Calculated properties

Li3RuO4 in P2/c, neutral V_O (next to 4 Li and 2 Ru), 32-atom cell by HSE => mean radial shift ⟨Δr⟩ of the defect's first neighbours (negative if inward) 0.083 Å, maximum host-atom displacement 0.222 Å
Rh2Cu in P-3m1, neutral Rh vacancy, 27-atom cell by r²SCAN => mean radial shift ⟨Δr⟩ of the defect's first neighbours (negative if inward) -0.038 Å, maximum host-atom displacement 0.062 Å
Pd4Ni2Ge2Si in Amm2, neutral Si vacancy, 36-atom cell by r²SCAN => mean radial shift ⟨Δr⟩ of the defect's first neighbours (negative if inward) -0.043 Å, maximum host-atom displacement 0.177 Å
ZrSi2C3 in Pmm2, neutral V_C (site 3 of 4), 48-atom cell by r²SCAN => mean radial shift ⟨Δr⟩ of the defect's first neighbours (negative if inward) -0.137 Å, maximum host-atom displacement 0.377 Å